{"compound": "Pd2Ga3", "space_group": "P6_3/mmc", "method": "optB88-vdW", "DOS near E_F (about ±0.2 eV) [states/eV per atom]": 0.369}
{"compound": "zinc-blende beryllium telluride", "method": "DFT-HSE06", "electron band mass [m₀]": 0.34}
{"compound": "C14H16Cu2N8S4", "space_group": "P-1", "method": "DFT (LDA)", "remark": "doubtful: the gap is so narrow that the bands may be crossed or inverted", "calculated bandgap [eV]": 0.1}
{"compound": "NpIr2Si2", "space_group": "P4/nmm", "system": "uniaxial strain ε = +1.5% along [001]", "method": "r²SCAN+SOC", "remark": "not the ground state", "calculated bandgap [eV]": 0.0}
{"compound": "InGeTe2", "space_group": "P4/mmm", "method": "SevenNet-0 (machine-learned potential)", "single-crystal elastic constant C44 [GPa]": 13.24, "ν_VRH": 0.295, "longitudinal sound velocity v_l (polycrystalline) [km s⁻¹]": 3.609, "speed of sound (shear waves, polycrystal) [km s⁻¹]": 1.947, "Θ_D (elastic) [K]": 210.9}
{"compound": "Ir7Sb", "space_group": "Fm-3m", "method": "DFT-PBEsol", "average volume per atom [Å^3/atom]": 15}
{"compound": "Cs3TaO4", "space_group": "Imm2", "method": "DD-r²SCANH", "calculated lowest direct band-gap energy E_dir [eV]": 6.439}
{"compound": "Ga2SeTe2", "space_group": "R-3m", "method": "r²SCAN+rVV10", "remark": "doubtful: it relaxed to a cell whose proportions differ from the given one's by over 8%", "single-crystal elastic constant C33 [GPa]": 37.33, "single-crystal elastic constant C44 [GPa]": 10.18, "ν_VRH": 0.342}
{"compound": "Zr2NbPtS8", "space_group": "Imm2", "method": "r²SCAN+D3(BJ)-ATM", "average volume per atom [Å^3/atom]": 21}
{"compound": "Ga5NSb4", "space_group": "Imm2", "method": "PET-OMat-S (machine-learned potential)", "formation energy from the elements [eV per atom]": 0.0}
{"compound": "C4H5BrIN3", "space_group": "P-1", "method": "HSE06+D3", "calculated lowest direct band-gap energy E_dir [eV]": 3.088}
{"compound": "RbLi3Al4H4", "space_group": "Pm", "method": "PET-OMAD-S (machine-learned potential)", "formation energy from the elements [eV per atom]": -0.1}
{"compound": "LiIrS2", "space_group": "P-3m1", "method": "HISS", "electron band mass [m₀]": 0.53}
{"compound": "V10Ru", "space_group": "C2/m", "system": "(001) plane strained biaxially by +1%", "method": "DFT-HSE06", "calculated bandgap [eV]": 0.0}
{"compound": "TiS2Br2", "space_group": "C2/m", "method": "PET-OMAD-S+D3(BJ) (machine-learned potential)", "lowest Γ-point phonon frequency excluding acoustic modes (imaginary reported as negative) [cm-1]": 73.60}
{"compound": "Cr2B3", "space_group": "Cmcm", "method": "DFT-r2SCAN", "DOS near E_F (about ±0.2 eV) [states/eV per atom]": 0.572, "G_Hill [GPa]": 217.8, "polycrystalline Young's modulus (Hill) [GPa]": 530.1, "ν_VRH": 0.217, "longitudinal sound velocity v_l (polycrystalline) [km s⁻¹]": 10.13, "speed of sound (shear waves, polycrystal) [km s⁻¹]": 6.090}
{"compound": "Ca2AuO2Cl", "space_group": "R-3m", "system": "(0001) plane strained biaxially by +2%", "method": "MS0", "electron band mass [m₀]": 0.55}
{"compound": "Cu2CrI6", "space_group": "R3", "method": "r²SCAN+rVV10", "DOS near E_F (about ±0.2 eV) [states/eV per atom]": 0.774, "near-E_F spin polarization [%]": 18.89, "largest local magnetic moment (spin contribution) [μ_B]": 3.212}
{"compound": "ZnSnSe", "space_group": "P3m1", "method": "r²SCAN+SOC", "formation energy from the elements [eV per atom]": -0.2}
{"compound": "AsSe2", "space_group": "R-3m", "system": "at the lattice parameters of SbSe2", "method": "vdW-DF-cx", "DOS near E_F (about ±0.2 eV) [states/eV per atom]": 0.724}
{"compound": "Pb2La2ZnW2O12", "space_group": "R-3", "method": "DFT-HSE06", "calculated lowest direct band-gap energy E_dir [eV]": 4.138}
{"compound": "1T-SnSe2", "space_group": "P-3m1", "method": "PBEsol+D3(BJ)", "calculated bandgap [eV]": 0.6, "measured": "band gap = 0.97 eV (CdI2 type, single crystal, 300 K, indirect, forbidden transitions, optical absorption edge)"}
{"compound": "ScHOSe", "space_group": "P2_1/m", "method": "DFT-r2SCAN", "average volume per atom [Å^3/atom]": 14}
{"compound": "MgTa2O6", "space_group": "P42/mnm", "system": "-4.5% biaxial strain in the (001) plane", "method": "SCAN+rVV10", "remark": "doubtful", "electron band mass [m₀]": 1.32}
{"compound": "Al4SiS4", "space_group": "Cc", "method": "DFT-r2SCAN", "D_calc [g/cm³]": 2.321, "average nearest-neighbour interatomic distance [Å]": 2.229, "a [Å]": 12.23, "cell parameter along the b axis [Å]": 10.61, "lattice parameter c [Å]": 6.518, "lattice parameter β (conventional cell) [degrees]": 116.6}
{"compound": "ScSiGe", "space_group": "Cmcm", "method": "SOGGA", "formation energy from the elements [eV per atom]": -0.6}
{"compound": "Ga4PAsSb2", "space_group": "Cm", "method": "PET-OMat-S (machine-learned potential)", "bulk modulus K [GPa]": 53}
{"compound": "CsMnSb", "space_group": "P4/nmm", "method": "vdW-DF2", "net spin moment [Bohr magnetons per atom]": 0.0}
{"compound": "SrCaCr2O8", "space_group": "I-4m2", "method": "DFT-r2SCAN", "formation energy from the elements [eV per atom]": -2.5}
{"compound": "Y2Ru3Cu", "space_group": "R-3m", "method": "DFT-r2SCAN", "average volume per atom [Å^3/atom]": 17}
{"compound": "Ca2V2Ni11Pd", "space_group": "I4/mmm", "system": "P = 2 GPa", "method": "PET-OMAD-S (machine-learned potential)", "average volume per atom [Å^3/atom]": 12}
{"compound": "V6C3P", "space_group": "R3", "method": "GFN1-xTB (tight binding)", "remark": "without LO-TO splitting", "highest phonon wavenumber at q = 0 (without LO–TO splitting) [cm-1]": 525}